DFT results

Compound  Space group  Functional  Result
hexagonal Ca3PdPt2Cd3  P-62m, No. 189  r²SCAN  density 8.00 g/cm³; energy above competing phases -12 meV/atom; cohesive energy 3.52 eV/atom; states at Fermi level 0.34 per eV per atom
rhombohedral CaZnTi2O6  R3, No. 146  DD-r²SCANH with spin-orbit coupling  excess of the least direct gap over the band gap by DD-r2SCANH 0.07 eV
trigonal Li15Mg6Cu15Sb4  P-3m1, No. 164  r²SCAN  net moment 0.00 μB per atom
trigonal ThAl2Ge2  P-3m1, No. 164  isotropic Eliashberg theory in r²SCAN  superconducting temperature by isotropic Eliashberg theory 1.0 K